Calculated properties

Within r²SCAN+rVV10, AlPO$_4$-34 in R$\bar{3}$ is found to have a theoretical density of 1.48 g/cc, a ΔE vs. competing phases of 51 meV/atom and a cohesive energy E$_c$ of 5.95 eV per atom. When AlPO4 (berlinite (trigonal), P3121) is measured, the density is 2.62 g/cm³ (from lattice parameters).
tetragonal calcium magnesium telluride CaMg$_4$Te$_5$ in I4/mmm was studied in r²SCAN+rVV10, where its theoretical density equals 4.72 g/cc, its ΔE vs. competing phases equals 53 meV/atom and its cohesive energy E$_c$ equals 3.36 eV per atom.
The (211) surface of tetragonal Nb$_2$Fe intermetallic in I4/mmm was studied in PBEsol, where its work function φ equals 3.9 eV.
Within r2SCAN, antiperovskite Mn$_3$InN in Pm$\bar{3}$m is found to have a bulk modulus B$_0$ of 102 GPa.
ScAgSn in F-43m was studied in the relaxation of a second structure type (r²SCAN), where its ΔE$_g$ (DFT, original → ZrBeSi-type structure) equals 0.00 eV and its ΔV/V for the transformation to the ZrBeSi structure type equals -7.3 %.
monoclinic AuScGeO$_5$ in Cc was studied in r2SCAN, where its total magnetic moment per atom equals 0.0 Bohr magnetons per atom.
Within HSE06, Na2HfS3 in C2/m is found to have a calculated E$_g$^dir of 3.19 eV, a theoretical density of 4.25 g/cc and a ΔE vs. competing phases of -165 meV/atom.
Within the RPA on formation and cohesion (on r²SCAN's orbitals), rock-salt TiN is found to have a RPA atomization energy per atom of 6.45 eV per atom. As measured, TiN (Fm-3m) has a cohesive energy of 6.7 eV per atom (rock-salt).